Computed values

Calculations on GdIr4Zn [P-6m2] with r²SCAN yield a maximum local magnetic moment of 7.04 μ_B, a saturation magnetization of 0.78 T, an abs(P(EF)) of 5 % and a ferromagnetic stabilization energy relative to the lowest competing magnetic order of 5 meV per magnetic atom.